r2SCAN+rVV10 gives Bi substituting for Ge in SrSnGeO5 in C2/c (1 in 4) a calculated gap between the highest occupied and lowest unoccupied levels of 0.137 eV.